Simulation summary

- bare a-Al2O3 surface, surface Al atom (bonded to 3 O, and to Cl of the adsorbate; 0.1 Å below the adsorbate-free surface's top heavy atom) beside reacted SiMe3Cl (split into C3H9Si (on O) and Cl (on Al)), θ = 0.90 nm⁻²: PBEsol ΔSCF on r2SCAN+rVV10 geometries (remark: its lab check passed, but had no case like this; one small patch, and a learned potential made the glass; other products may be lower) Al 2p3/2 BE shift from the substrate signal 0.05 eV
- a-Ta2O5 with OH coverage of 4.7 nm⁻², Al atom (in AlCl; bonded to Cl, and to 3 O of the surface) of the adsorbed product of the step O-H* + O-AlMeCl* → (O)2AlCl* + CH4 (earlier: AlMe2Cl monomer binds at O-H and loses Me as CH4), θ = 0.79 nm⁻²: r2SCAN ΔSCF on r2SCAN+rVV10 geometries (remark: not checked against measurements; one small patch, and a learned potential made the glass; the surface is metastable, as it has a lower form; the product may have lower forms) Al 2p3/2 core-level shift (CLS) referenced to Al coordinated by 2 C and Cl in the free AlMe2Cl molecule -1.19 eV, ΔEIS(Al 2p3/2) vs. Al bonded to 2 C and Cl in gaseous AlMe2Cl 0.03 eV, Al 2p3/2 CLS final-state contribution (ref. Al bonded to 2 C and Cl, gaseous AlMe2Cl) -1.22 eV
- bare Si(111), with adatoms and rest atoms (2×2), Al atom (in C2H6Al; bonded to 2 C, and to 2 Si of the surface) of reacted AlMe3 (split into C2H6Al (on Si) and CH3 (on Si)), θ = 0.65 nm⁻²: HSE06 ΔSCF on r2SCAN+rVV10 geometries (remark: not checked against measurements; the real surface's full reconstruction is left out; other products may be lower) XPS chemical shift of Al 2p3/2 with respect to Al bound to 3 C in gaseous trimethylaluminium -2.51 eV
- bare (110) face of NiAl, surface Al atom (bonded to 6 Ni and 2 Al, and to Cl of the adsorbate; 0.1 Å above the adsorbate-free surface's top heavy atom) beside intact adsorbed WOCl4, θ = 1.08 nm⁻²: r2SCAN ΔSCF on r2SCAN+rVV10 geometries (remark: its lab check passed, but had no case like this; partly dissociated, with a bond stretched by over 18%) Al 2p3/2 BE shift from the substrate signal 0.40 eV, initial-state component of the Al 2p3/2 binding energy shift with respect to the substrate line 0.44 eV, Al 2p3/2 core-level shift from the substrate line (final-state part only) -0.04 eV
- F/a-SiO2 at 4.1 F atoms nm⁻², Al atom (bonded to 3 Cl, and to O of the surface) of intact adsorbed AlCl3, θ = 0.69 nm⁻²: PBEsol ΔSCF on r2SCAN+rVV10 geometries (remark: not checked against measurements; one small patch, and a learned potential made the glass; the surface is metastable, as it has a lower form) Al 2p3/2 binding energy shift relative to Al bonded to 3 Cl in gas-phase AlCl3 -1.68 eV
- bare Co(0001), Al atom (bonded to 2 C, and to 3 Co of the surface) of intact adsorbed AlEt3, coverage 1.19 per nm²: r2SCAN ΔSCF on r2SCAN+rVV10 geometries (remark: not checked against measurements; partly dissociated, with a bond stretched by over 18%; at best metastable, as a reacted form is lower) core-level Al 2p3/2 binding-energy shift (relative to Al bonded to 3 C in gaseous AlEt3, after adding the adsorbate-free surface's work function) -1.50 eV, initial-state part of the Al 2p3/2 shift (relative to Al bonded to 3 C in gaseous AlEt3, after adding the adsorbate-free surface's work function) 1.31 eV, final-state (screening) part of the Al 2p3/2 shift (relative to Al bonded to 3 C in gaseous AlEt3, after adding the adsorbate-free surface's work function) -2.81 eV
- bare Ru(0001), Al atom (bonded to C and 2 Cl, and to 3 Ru of the surface) of intact adsorbed AlMeCl2, coverage 0.99 per nm²: r2SCAN ΔSCF on r2SCAN+rVV10 geometries (remark: not checked against measurements; at best metastable, as a reacted form is lower) core-level Al 2p3/2 binding-energy shift (relative to Al bonded to C and 2 Cl in gaseous AlMeCl2, after adding the adsorbate-free surface's work function) -3.43 eV, initial-state part of the Al 2p3/2 shift (relative to Al bonded to C and 2 Cl in gaseous AlMeCl2, after adding the adsorbate-free surface's work function) -0.49 eV, final-state (screening) part of the Al 2p3/2 shift (relative to Al bonded to C and 2 Cl in gaseous AlMeCl2, after adding the adsorbate-free surface's work function) -2.94 eV